Compound	Symmetry	Case	Functional	Remark	Result
fluorite CaF2	-	point defect N_F, Δμi = 0 for all elements, relative to the elemental phases	rev-vdW-DF2 with HSE06 band edges	not checked against measurements	formation energy with Fermi level in mid gap 8.81 eV; most stable charge with Fermi level in mid gap 0.00 e
ferroelectric LiTaO3	-	point defect Sb_Ta, Δμi = 0 for all elements, relative to the elemental phases	HSE06	a hybrid suits this metal reservoir poorly; not checked against measurements	formation energy with Fermi level in mid gap 5.58 eV; most stable charge with Fermi level in mid gap 0.00 e; formation energy with Fermi level at valence band top (charge +2) 4.36 eV; formation energy with Fermi level at valence band top (charge 0) 5.58 eV; formation energy with Fermi level at valence band top (charge -2) 14.62 eV
2H-WS2	-	point defect Sb_W, Δμi = 0 for all elements, relative to the elemental phases	r2SCAN+rVV10 with HSE06 band edges	not checked against measurements	formation energy with Fermi level in mid gap 5.43 eV; most stable charge with Fermi level in mid gap -1 e
ordered Sc0.125Al0.875N	Cm	point defect As_Sc, ordered compound, μi set to the pure elements	HSE06	a hybrid suits this metal reservoir poorly; not checked against measurements	formation energy with Fermi level in mid gap 4.65 eV; most stable charge with Fermi level in mid gap 2 e; formation energy with Fermi level at valence band top (charge +2) -0.73 eV; formation energy with Fermi level at valence band top (charge 0) 6.33 eV; formation energy with Fermi level at valence band top (charge -2) 15.87 eV
zincblende InP	F-43m	point defect Ti_In, Δμi = 0 for all elements, relative to the elemental phases	HSE06	a hybrid suits this metal reservoir poorly; not checked against measurements	formation energy with Fermi level in mid gap -0.39 eV; most stable charge with Fermi level in mid gap 0.00 e; formation energy with Fermi level at valence band top (charge +1) -0.96 eV; formation energy with Fermi level at valence band top (charge 0) -0.39 eV
wurtzite CdSe	-	point defect Zn_i, Δμi = 0 for all elements, relative to the elemental phases	HSE06	a lower state may be missing; the guest may have taken a host atom's site; not checked against measurements	formation energy with Fermi level in mid gap 0.33 eV; most stable charge with Fermi level in mid gap 2 e; formation energy with Fermi level at valence band top (charge +2) -1.25 eV
4H-SiC	P63mc	substitutional vanadium on the Si site, Wyckoff 2a site with 4 C neighbours, mean distance 1.88 Å, chemical potentials set to the elemental phases	HSE06	a hybrid suits this metal reservoir poorly; not checked against measurements	formation energy with Fermi level in mid gap 1.73 eV; most stable charge with Fermi level in mid gap 0.00 e; formation energy with Fermi level at valence band top (charge +1) 0.66 eV; formation energy with Fermi level at valence band top (charge 0) 1.73 eV; formation energy with Fermi level at valence band top (charge -1) 3.67 eV
h-BN	P63/mmc	point defect Sn_B, Δμi = 0 for all elements, relative to the elemental phases	rev-vdW-DF2 with HSE06 band edges	not converged with the cell's size; not checked against measurements	formation energy with Fermi level in mid gap 7.25 eV; most stable charge with Fermi level in mid gap -1 e
ZrO2	P42/nmc	point defect Co_i, Δμi = 0 for all elements, relative to the elemental phases	HSE06	a lower state may be missing; a hybrid suits this metal reservoir poorly; not checked against measurements	formation energy with Fermi level in mid gap 1.09 eV; most stable charge with Fermi level in mid gap 2 e; formation energy with Fermi level at valence band top (charge +6) -11.54 eV; formation energy with Fermi level at valence band top (charge +5) -10.37 eV; formation energy with Fermi level at valence band top (charge +3) -6.90 eV; formation energy with Fermi level at valence band top (charge +2) -4.65 eV
alpha-SnO	-	point defect Mo_Sn, Δμi = 0 for all elements, relative to the elemental phases	HSE06	an unsure finite-size correction; a hybrid suits this metal reservoir poorly; not checked against measurements	formation energy with Fermi level in mid gap 1.61 eV; most stable charge with Fermi level in mid gap 0.00 e; formation energy with Fermi level at valence band top (charge +1) 1.51 eV; formation energy with Fermi level at valence band top (charge 0) 1.61 eV
alpha-Si3N4	P31c	interstitial Pt, with the pure elements as reservoirs	r2SCAN with HSE06 band edges	a lower state may be missing; not checked against measurements	formation energy with Fermi level in mid gap 4.36 eV; most stable charge with Fermi level in mid gap 0.00 e
anatase TiO2	I41/amd	point defect Ce_Ti, Δμi = 0 for all elements, relative to the elemental phases	r2SCAN with HSE06 band edges	not checked against measurements	formation energy with Fermi level in mid gap 0.81 eV; most stable charge with Fermi level in mid gap 0.00 e